When the triply charged cation [Ga(C2H8N2)3]³⁺ in water (octahedral, singlet, ligand bound by 6 amine N; ligand, in any protonation state: ethylenediamine) is calculated with B3LYP-D4/C-PCM with no outer waters, the length of the bond between Ga and the amine N of the ligand is 2.108 Å.